Task: estimate the revPBE result for LiNaCl<sub>2</sub> [#123] (remark: doubtful: it includes the strain energy of another functional's geometry).
Answer: energy of mixing from LiCl and NaCl in the Fm-3m structure 35.76 meV/atom